Relaxed structures from a DFT study of a neutral N atom on C's site in H-covered diamond(111)

They can include metastable forms, forms that only their symmetry keeps from distorting, and reference structures, such as a clean host or a free molecule. Many lattices were held, and may come from another functional. Learned potentials proposed many of the starting structures, and made any amorphous part.

A slab (191 C, 32 H and 1 N atoms, net moment 1 μB), relaxed in r2SCAN+rVV10 with the first 48 atoms held:
224
Lattice="10.0618 0 0 -5.0309 8.7138 0 0 0 25" pbc="T T F"
H 1.258 0.726 6
H 3.773 0.726 6
H 6.289 0.726 6
H 8.804 0.726 6
H 0 2.905 6
H 2.515 2.905 6
H 5.031 2.905 6
H 7.546 2.905 6
H -1.258 5.083 6
H 1.258 5.083 6
H 3.773 5.083 6
H 6.289 5.083 6
H -2.515 7.261 6
H 0 7.261 6
H 2.515 7.261 6
H 5.031 7.261 6
C 1.258 0.726 7.08
C 3.773 0.726 7.08
C 6.289 0.726 7.08
C 8.804 0.726 7.08
C 0 2.905 7.08
C 2.515 2.905 7.08
C 5.031 2.905 7.08
C 7.546 2.905 7.08
C -1.258 5.083 7.08
C 1.258 5.083 7.08
C 3.773 5.083 7.08
C 6.289 5.083 7.08
C -2.515 7.261 7.08
C 0 7.261 7.08
C 2.515 7.261 7.08
C 5.031 7.261 7.08
C 0 0 7.594
C 2.515 0 7.594
C 5.031 0 7.594
C 7.546 0 7.594
C -1.258 2.179 7.594
C 1.258 2.179 7.594
C 3.773 2.179 7.594
C 6.289 2.179 7.594
C -2.515 4.357 7.594
C 0 4.357 7.594
C 2.515 4.357 7.594
C 5.031 4.357 7.594
C -3.773 6.535 7.594
C -1.258 6.535 7.594
C 1.258 6.535 7.594
C 3.773 6.535 7.594
C -0.001 0 9.135
C 2.515 0 9.135
C 5.031 0 9.135
C 7.546 0 9.136
C -1.258 2.179 9.135
C 1.257 2.179 9.135
C 3.773 2.179 9.135
C 6.289 2.179 9.135
C -2.516 4.357 9.133
C -0.001 4.357 9.135
C 2.515 4.357 9.135
C 5.031 4.357 9.135
C -3.774 6.535 9.135
C -1.258 6.535 9.135
C 1.258 6.535 9.136
C 3.773 6.536 9.136
C -0.001 1.452 9.648
C 2.515 1.452 9.649
C 5.031 1.452 9.649
C -1.259 3.631 9.648
C 1.257 3.631 9.648
C 3.773 3.631 9.648
C 6.289 3.631 9.648
C -2.516 5.808 9.648
C -3.774 7.987 9.648
C -1.258 7.987 9.648
C 7.546 1.452 9.65
C 0 5.809 9.65
C 2.515 5.809 9.65
C 5.031 5.809 9.65
C 1.258 7.988 9.65
C 3.773 7.988 9.65
C -0.002 1.453 11.19
C 2.515 1.452 11.19
C 5.032 1.453 11.19
C 7.546 1.452 11.194
C -1.26 3.631 11.19
C 1.256 3.632 11.19
C 3.773 3.632 11.19
C 6.289 3.631 11.191
C -2.516 5.808 11.19
C 0 5.809 11.194
C 2.515 5.81 11.194
C 5.03 5.809 11.194
C -3.774 7.986 11.19
C -1.258 7.986 11.19
C 1.257 7.988 11.194
C 3.773 7.988 11.194
C 1.256 0.725 11.702
C 3.774 0.725 11.702
C 6.288 0.726 11.708
C 8.804 0.726 11.707
C -0.004 2.907 11.701
C 2.515 2.906 11.702
C 5.034 2.907 11.701
C 7.546 2.905 11.708
C -1.258 5.083 11.707
C 1.257 5.083 11.707
C 3.773 5.083 11.708
C 6.288 5.083 11.708
C -2.516 7.258 11.701
C -0.001 7.261 11.707
C 2.515 7.262 11.708
C 5.03 7.261 11.708
C 1.255 0.725 13.24
C 3.775 0.725 13.24
C -0.005 2.907 13.238
C 2.515 2.907 13.24
C 5.034 2.907 13.239
C -2.516 7.257 13.239
C 6.287 0.726 13.25
C 8.804 0.726 13.25
C 7.546 2.904 13.252
C -1.258 5.083 13.252
C 1.257 5.083 13.25
C 3.772 5.083 13.25
C 6.287 5.083 13.252
C -0.001 7.262 13.25
C 2.515 7.262 13.25
C 5.03 7.262 13.25
C 1.246 2.185 13.741
C 3.783 2.184 13.741
C -2.516 8.701 13.741
C 0 0.001 13.763
C 5.029 0 13.763
C 7.546 0 13.763
C -1.257 2.178 13.763
C 6.286 2.178 13.763
C -2.516 4.357 13.764
C 0 4.356 13.763
C 2.515 4.356 13.763
C 5.029 4.356 13.763
C -3.773 6.537 13.763
C -1.259 6.537 13.763
C 1.257 6.535 13.763
C 3.773 6.535 13.763
C 0.003 0.002 15.308
C 2.515 0.006 15.284
C 5.026 0.002 15.308
C 7.546 0 15.304
C -1.254 2.178 15.308
C 1.262 2.175 15.284
C 3.767 2.175 15.284
C 6.283 2.177 15.308
C 0.002 4.353 15.307
C 2.514 4.353 15.308
C 5.027 4.353 15.307
C 7.545 4.357 15.304
C -3.773 6.54 15.307
C -1.26 6.54 15.307
C 1.257 6.535 15.304
C 3.773 6.535 15.304
C 2.514 1.452 15.613
C 0.013 1.45 15.822
C 5.016 1.45 15.822
C 7.545 1.452 15.816
C -1.257 3.63 15.817
C 1.266 3.62 15.822
C 3.763 3.62 15.822
C 6.286 3.63 15.817
C -2.516 5.811 15.817
C -0.001 5.809 15.816
C 2.515 5.807 15.816
C 5.03 5.809 15.816
C -3.769 8.001 15.822
C -1.264 8.001 15.822
C 1.256 7.988 15.816
C 3.774 7.989 15.816
C 0.018 1.458 17.377
C 5.011 1.458 17.377
C 7.545 1.454 17.361
C -1.259 3.631 17.363
C 1.261 3.611 17.377
C 3.768 3.611 17.377
C 6.288 3.631 17.363
C -2.517 5.809 17.363
C -0.002 5.808 17.361
C 2.515 5.807 17.363
C 5.032 5.808 17.361
C -3.759 8.001 17.377
C -1.274 8.001 17.377
C 1.255 7.988 17.363
C 3.774 7.989 17.363
N 2.515 1.452 17.796
C 7.545 2.905 17.85
C 6.288 5.083 17.85
C 6.284 0.726 17.852
C 8.807 0.726 17.852
C -0.003 2.906 17.859
C 5.032 2.906 17.859
C -1.259 5.083 17.85
C 1.258 5.079 17.852
C 3.771 5.079 17.852
C -2.516 7.259 17.859
C -0.003 7.265 17.852
C 2.515 7.261 17.85
C 5.032 7.265 17.852
C 1.251 0.723 17.968
C 3.778 0.723 17.969
C 2.515 2.911 17.969
H 6.294 0.726 18.958
H 8.797 0.726 18.958
H -0.012 2.911 18.967
H 5.041 2.911 18.966
H 7.545 2.904 18.957
H -1.258 5.084 18.957
H 1.254 5.088 18.958
H 3.775 5.089 18.958
H 6.287 5.083 18.956
H -2.517 7.249 18.966
H 0.003 7.256 18.958
H 2.514 7.261 18.957
H 5.027 7.256 18.958
H 1.047 0.605 19.057
H 3.982 0.605 19.058
H 2.514 3.147 19.058

A slab (191 C, 32 H and 1 N atoms, net moment 1 μB), relaxed in r2SCAN+rVV10 with the first 48 atoms held:
224
Lattice="10.0618 0 0 -5.0309 8.7138 0 0 0 25" pbc="T T F"
H 1.258 0.726 6
H 3.773 0.726 6
H 6.289 0.726 6
H 8.804 0.726 6
H 0 2.905 6
H 2.515 2.905 6
H 5.031 2.905 6
H 7.546 2.905 6
H -1.258 5.083 6
H 1.258 5.083 6
H 3.773 5.083 6
H 6.289 5.083 6
H -2.515 7.261 6
H 0 7.261 6
H 2.515 7.261 6
H 5.031 7.261 6
C 1.258 0.726 7.08
C 3.773 0.726 7.08
C 6.289 0.726 7.08
C 8.804 0.726 7.08
C 0 2.905 7.08
C 2.515 2.905 7.08
C 5.031 2.905 7.08
C 7.546 2.905 7.08
C -1.258 5.083 7.08
C 1.258 5.083 7.08
C 3.773 5.083 7.08
C 6.289 5.083 7.08
C -2.515 7.261 7.08
C 0 7.261 7.08
C 2.515 7.261 7.08
C 5.031 7.261 7.08
C 0 0 7.594
C 2.515 0 7.594
C 5.031 0 7.594
C 7.546 0 7.594
C -1.258 2.179 7.594
C 1.258 2.179 7.594
C 3.773 2.179 7.594
C 6.289 2.179 7.594
C -2.515 4.357 7.594
C 0 4.357 7.594
C 2.515 4.357 7.594
C 5.031 4.357 7.594
C -3.773 6.535 7.594
C -1.258 6.535 7.594
C 1.258 6.535 7.594
C 3.773 6.535 7.594
C 0 0 9.135
C 2.516 0 9.135
C 5.031 0 9.135
C 7.547 0 9.135
C -1.258 2.178 9.135
C 1.258 2.178 9.135
C 3.773 2.178 9.135
C 6.289 2.179 9.135
C -2.515 4.357 9.135
C 0 4.357 9.135
C 2.516 4.357 9.135
C 5.031 4.357 9.136
C -3.773 6.535 9.136
C -1.258 6.535 9.135
C 1.258 6.535 9.135
C 3.773 6.535 9.135
C 0 1.452 9.649
C 2.516 1.452 9.649
C 5.031 1.452 9.649
C 7.547 1.452 9.649
C -1.257 3.63 9.65
C 1.258 3.631 9.649
C 6.289 3.631 9.65
C -2.515 5.809 9.649
C 0 5.809 9.649
C 2.516 5.809 9.65
C 5.031 5.809 9.65
C -3.773 7.988 9.65
C -1.257 7.988 9.649
C 1.258 7.988 9.65
C 3.773 7.987 9.65
C 3.773 3.63 9.65
C 0 1.452 11.192
C 2.517 1.452 11.193
C 5.032 1.452 11.192
C 7.547 1.452 11.192
C -1.258 3.631 11.194
C 1.258 3.631 11.192
C 3.774 3.631 11.194
C 6.289 3.631 11.192
C -2.515 5.809 11.192
C 0 5.81 11.192
C 2.516 5.809 11.192
C 5.031 5.809 11.192
C -3.773 7.987 11.194
C -1.257 7.987 11.192
C 1.258 7.988 11.192
C 3.774 7.987 11.192
C 1.258 0.729 11.706
C 3.775 0.726 11.706
C 6.289 0.726 11.707
C 8.804 0.726 11.706
C 0.003 2.903 11.706
C 2.514 2.903 11.706
C 5.032 2.904 11.707
C 7.547 2.904 11.707
C -1.257 5.083 11.707
C 1.258 5.084 11.706
C 3.774 5.083 11.707
C 6.289 5.083 11.707
C -2.515 7.262 11.707
C 0.001 7.262 11.707
C 2.516 7.262 11.707
C 5.031 7.262 11.707
C 3.776 0.725 13.247
C 6.29 0.726 13.248
C 8.803 0.726 13.247
C 5.033 2.906 13.247
C 7.546 2.906 13.248
C -1.259 5.084 13.248
C 1.259 5.085 13.247
C 3.775 5.084 13.248
C 6.29 5.083 13.248
C -2.515 7.26 13.247
C 0.001 7.262 13.248
C 2.516 7.262 13.248
C 5.032 7.26 13.248
C 1.259 0.722 13.253
C -0.003 2.907 13.253
C 2.52 2.907 13.253
C 1.259 2.179 13.746
C 5.033 0 13.762
C 7.546 0 13.762
C 10.06 -0.001 13.761
C 3.776 2.177 13.761
C 6.29 2.178 13.762
C 8.803 2.177 13.76
C -2.515 4.358 13.762
C 0.001 4.359 13.76
C 2.516 4.359 13.761
C 5.032 4.357 13.762
C -3.772 6.535 13.762
C -1.256 6.536 13.762
C 1.259 6.536 13.762
C 3.774 6.536 13.762
C -2.512 8.713 13.76
C 5.033 0 15.302
C 7.547 0 15.302
C -1.256 2.184 15.298
N 1.258 2.179 15.3
C 3.774 2.184 15.298
C 6.29 2.181 15.301
C -2.516 4.358 15.302
C -0.003 4.353 15.298
C 2.521 4.354 15.298
C 5.033 4.358 15.302
C -3.772 6.534 15.302
C -1.258 6.535 15.301
C 1.259 6.536 15.302
C 3.776 6.535 15.301
C -5.025 8.712 15.298
C -2.52 8.712 15.298
C -0.012 1.445 15.819
C 2.53 1.445 15.818
C 5.033 1.45 15.818
C 7.547 1.45 15.818
C -1.259 3.632 15.817
C 1.259 3.646 15.819
C 3.776 3.632 15.818
C 6.29 3.631 15.817
C -2.515 5.81 15.817
C 0.003 5.811 15.817
C 2.514 5.811 15.818
C 5.032 5.81 15.817
C -3.772 7.986 15.817
C -1.254 7.989 15.818
C 1.259 7.988 15.817
C 3.772 7.989 15.818
C 0.007 1.456 17.36
C 2.51 1.456 17.359
C 5.032 1.453 17.363
C 7.547 1.454 17.363
C -1.258 3.632 17.363
C 1.259 3.625 17.36
C 3.776 3.632 17.364
C 6.289 3.632 17.363
C -2.515 5.81 17.363
C 0.001 5.81 17.362
C 2.517 5.81 17.363
C 5.032 5.81 17.363
C -3.773 7.986 17.363
C -1.257 7.987 17.363
C 1.259 7.988 17.364
C 3.775 7.988 17.363
C 1.259 0.725 17.849
C 3.774 0.727 17.846
C 8.805 0.727 17.846
C 0 2.906 17.849
C 2.518 2.905 17.849
C 1.259 5.083 17.846
C 6.29 0.726 17.853
C 5.032 2.905 17.853
C 7.547 2.905 17.852
C -1.257 5.084 17.852
C 3.774 5.084 17.853
C 6.289 5.084 17.852
C -2.514 7.262 17.853
C 0.002 7.262 17.853
C 2.516 7.262 17.853
C 5.031 7.261 17.853
H 3.756 0.737 18.95
H 1.26 0.735 18.953
H 6.29 0.728 18.957
H 8.82 0.736 18.95
H 0.007 2.901 18.953
H 2.509 2.898 18.953
H 5.031 2.904 18.957
H 7.548 2.905 18.956
H -1.256 5.083 18.956
H 1.258 5.066 18.95
H 3.773 5.083 18.957
H 6.289 5.084 18.957
H -2.515 7.263 18.957
H 0 7.261 18.957
H 2.517 7.261 18.957
H 5.032 7.262 18.957

A slab (191 C, 32 H and 1 N atoms, net moment 1 μB), relaxed in r2SCAN+rVV10 with the first 48 atoms held:
224
Lattice="10.0618 0 0 -5.0309 8.7138 0 0 0 25" pbc="T T F"
H 1.258 0.726 6
H 3.773 0.726 6
H 6.289 0.726 6
H 8.804 0.726 6
H 0 2.905 6
H 2.515 2.905 6
H 5.031 2.905 6
H 7.546 2.905 6
H -1.258 5.083 6
H 1.258 5.083 6
H 3.773 5.083 6
H 6.289 5.083 6
H -2.515 7.261 6
H 0 7.261 6
H 2.515 7.261 6
H 5.031 7.261 6
C 1.258 0.726 7.08
C 3.773 0.726 7.08
C 6.289 0.726 7.08
C 8.804 0.726 7.08
C 0 2.905 7.08
C 2.515 2.905 7.08
C 5.031 2.905 7.08
C 7.546 2.905 7.08
C -1.258 5.083 7.08
C 1.258 5.083 7.08
C 3.773 5.083 7.08
C 6.289 5.083 7.08
C -2.515 7.261 7.08
C 0 7.261 7.08
C 2.515 7.261 7.08
C 5.031 7.261 7.08
C 0 0 7.594
C 2.515 0 7.594
C 5.031 0 7.594
C 7.546 0 7.594
C -1.258 2.179 7.594
C 1.258 2.179 7.594
C 3.773 2.179 7.594
C 6.289 2.179 7.594
C -2.515 4.357 7.594
C 0 4.357 7.594
C 2.515 4.357 7.594
C 5.031 4.357 7.594
C -3.773 6.535 7.594
C -1.258 6.535 7.594
C 1.258 6.535 7.594
C 3.773 6.535 7.594
C 5.032 -0.001 9.134
C 7.546 0 9.135
C 1.253 2.181 9.141
C 3.777 2.181 9.141
C 6.29 2.18 9.135
C 8.803 2.179 9.135
C -2.516 4.357 9.134
C -0.002 4.357 9.135
C 2.515 4.358 9.134
C 5.032 4.357 9.135
C -3.773 6.534 9.135
C -1.258 6.534 9.134
C 1.258 6.535 9.135
C 3.773 6.535 9.135
C -2.516 8.709 9.141
C 5.029 8.713 9.134
C -0.002 1.451 9.65
C 2.515 1.452 9.632
C 5.033 1.451 9.65
C 1.258 3.633 9.65
C 3.773 3.633 9.65
C -3.775 7.986 9.649
C -1.256 7.987 9.65
C 7.546 1.452 9.651
C -1.259 3.631 9.65
C 6.289 3.631 9.651
C -2.516 5.808 9.65
C 0 5.809 9.65
C 2.515 5.81 9.651
C 5.03 5.809 9.65
C 1.259 7.987 9.651
C 3.773 7.987 9.651
C 0.001 1.458 11.189
N 2.516 1.452 11.195
C 5.03 1.457 11.19
C 7.547 1.454 11.192
C -1.26 3.631 11.192
C 1.253 3.627 11.19
C 3.777 3.627 11.189
C 6.29 3.631 11.193
C -2.516 5.807 11.192
C -0.002 5.808 11.192
C 2.515 5.81 11.193
C 5.032 5.808 11.192
C -3.768 7.986 11.189
C -1.263 7.986 11.19
C 1.258 7.987 11.193
C 3.773 7.987 11.193
C 1.245 0.718 11.714
C 3.787 0.718 11.714
C 6.289 0.723 11.711
C 8.804 0.724 11.711
C -0.002 2.906 11.711
C 2.515 2.92 11.714
C 5.033 2.905 11.711
C 7.546 2.905 11.71
C -1.258 5.083 11.709
C 1.26 5.085 11.711
C 3.771 5.084 11.711
C 6.289 5.083 11.71
C -2.516 7.259 11.71
C 0.002 7.262 11.711
C 2.515 7.261 11.71
C 5.028 7.263 11.711
C 1.263 0.729 13.252
C 3.768 0.729 13.252
C 6.289 0.726 13.25
C 8.804 0.727 13.251
C -0.002 2.906 13.251
C 2.515 2.898 13.252
C 5.033 2.905 13.251
C 7.546 2.905 13.25
C -1.258 5.083 13.25
C 1.257 5.083 13.25
C 3.774 5.083 13.25
C 6.289 5.083 13.25
C -2.516 7.26 13.251
C 0 7.261 13.25
C 2.516 7.262 13.251
C 5.031 7.261 13.25
C 7.547 -0.001 13.764
C -1.259 2.179 13.765
C 1.256 2.18 13.765
C 3.775 2.179 13.765
C 6.289 2.178 13.765
C -2.516 4.357 13.765
C -0.001 4.357 13.765
C 2.516 4.359 13.762
C 5.031 4.357 13.765
C -3.773 6.535 13.765
C -1.257 6.534 13.764
C 1.258 6.535 13.764
C 3.773 6.536 13.764
C -2.516 8.711 13.765
C 0.002 8.712 13.762
C 5.029 8.713 13.762
C 0.001 0.001 15.303
C 2.515 0 15.305
C 5.03 0.001 15.303
C 7.547 0 15.304
C -1.258 2.179 15.305
C 1.258 2.178 15.306
C 3.773 2.178 15.306
C 6.289 2.179 15.305
C -2.516 4.357 15.304
C 0 4.357 15.304
C 2.516 4.355 15.303
C 5.031 4.357 15.304
C -3.773 6.535 15.304
C -1.258 6.535 15.304
C 1.258 6.535 15.304
C 3.774 6.535 15.304
C 0 1.452 15.817
C 2.516 1.452 15.817
C 5.031 1.452 15.816
C 7.546 1.452 15.817
C -1.258 3.631 15.817
C 1.257 3.631 15.816
C 3.774 3.631 15.816
C 6.289 3.631 15.817
C -2.516 5.809 15.817
C 0 5.809 15.816
C 2.516 5.809 15.815
C 5.031 5.809 15.816
C -3.773 7.987 15.816
C -1.258 7.987 15.816
C 1.258 7.987 15.815
C 3.773 7.988 15.815
C 0.001 1.452 17.363
C 2.516 1.452 17.363
C 5.031 1.452 17.363
C 7.546 1.453 17.363
C -1.257 3.631 17.363
C 1.258 3.63 17.363
C 3.773 3.63 17.363
C 6.289 3.631 17.363
C -2.516 5.809 17.363
C 0 5.809 17.362
C 2.516 5.808 17.362
C 5.031 5.809 17.363
C -3.773 7.988 17.363
C -1.258 7.988 17.363
C 1.258 7.987 17.362
C 3.774 7.988 17.362
C 0 7.261 17.85
C 2.515 7.261 17.849
C 1.258 0.726 17.85
C 3.773 0.726 17.85
C 6.289 0.726 17.851
C 8.805 0.726 17.851
C 0 2.905 17.851
C 2.516 2.904 17.85
C 5.031 2.904 17.851
C 7.546 2.905 17.851
C -1.257 5.083 17.851
C 1.258 5.083 17.85
C 3.773 5.083 17.851
C 6.288 5.083 17.851
C -2.515 7.261 17.85
C 5.031 7.261 17.85
H 1.261 0.727 18.955
H 3.77 0.727 18.955
H 6.289 0.726 18.955
H 8.805 0.726 18.955
H 0 2.904 18.955
H 2.516 2.901 18.955
H 5.031 2.904 18.955
H 7.546 2.905 18.955
H -1.257 5.084 18.955
H 1.258 5.083 18.955
H 3.773 5.083 18.955
H 6.289 5.083 18.955
H -2.516 7.262 18.955
H 0.001 7.261 18.955
H 2.515 7.261 18.953
H 5.032 7.261 18.955
